Task: estimate the DFT (PBEsol) result for B diffusion along the Cu(111)/Ru(0001) coincidence interface (matched at 13:12 surface cells, rotated by 16.1°, Ru strained by -2.7% and -2.7%) (remark: the same calculation in r2SCAN missed its lab check; an idealized interface).
Answer: substitutional boron energy relative to the most stable boron state there 0.29 eV and ΔE(B_i) relative to the most stable B state there 0.00 eV

Q: What does RPBE give for B diffusion along the Σ17 (530)[001] symmetric tilt grain boundary in bcc W (remark: the same calculation in r2SCAN missed its lab check)?
A: The substitutional boron energy relative to the most stable boron state there is 1.62 eV and the ΔE(B_i) relative to the most stable B state there is 0.00 eV.